a free-standing (001) film of 6 cation layers cut from antipolar orthorhombic (Pbca) HfO2, indexed on a 10.0 × 5.2 × 5.0 Å cell, at -1.5% biaxial strain, bare by one-shot HSE06 on r2SCAN+rVV10 orbitals and geometries (remark: not checked against measurements; it may have no barrier to the lower form; only metastable) → surface energy γ (mean of both faces, relative to the equally strained crystal) 1.80 J/m², relative energy (unstrained monoclinic P21/c bulk taken as zero) 555.6 meV per cation